Simulation summary

Calculations on ordered Sc<sub>0.6</sub>Al<sub>0.4</sub>N (space group Immm) with GGA-PBEsol (remark: without LO-TO splitting) yield a top optical phonon of 705 cm-1.